{"compound": "BaGaGeH", "space_group": "P3m1", "system": "on the lattice of SrGaGeH", "method": "r2SCAN meta-GGA", "average distance from the Ba site to its 3 nearest neighbors [angstrom]": 2.500}